First-principles data

Task: estimate the DFT (r2SCAN) result for monoclinic Ge1 Zn1 Zr2 in No. 11.
Answer: ε_2 at 3 eV excluding the intraband (Drude) term 13 and ε_2 at 5 eV excluding the intraband (Drude) term 9.5

Task: estimate the DFT (r2SCAN) result for orthorhombic Au1 B2 Nb2 in No. 65.
Answer: formation energy from the elements -0.6 eV atom⁻¹

Task: estimate the DFT (r2SCAN) result for rhombohedral Al4 Ge2 Pt1 Th1 in No. 166.
Answer: mean atomic volume 20 Å³/atom

Task: estimate the DFT (r2SCAN) result for Nb4NiGa in P4/mcc.
Answer: principal component of the electric field gradient at the niobium site 4.54 ×10²¹ V/m², electric field gradient asymmetry η at the niobium nucleus 0.44, Nb quadrupolar coupling constant C_Q (absolute value) 35.1 MHz, position of the highest-frequency peak in the niobium NQR spectrum 5.76 MHz, principal component of the electric field gradient at the nickel site 6.01 ×10²¹ V/m² and electric field gradient asymmetry η at the nickel nucleus 0.00

Task: estimate the r2SCAN+U result for triclinic Cu1 F6 Pb1 in No. 2.
Answer: formation energy from the elements -2.0 eV atom⁻¹

Task: estimate the DFT (r2SCAN) result for triclinic Ba1 I6 O18 Zr1 in No. 2.
Answer: computed minimum vertical band gap in the presence of SOC 3.82 eV

Task: estimate the DFT (r2SCAN) result for hexagonal B6 C3 Pa2 Sc1 in No. 191.
Answer: J_s 0.029 T and spin polarisation at the Fermi level 14 %

Task: estimate the DFT (r2SCAN) result for Sc6TeSe3 in P21/m.
Answer: mean atomic volume 22 Å³/atom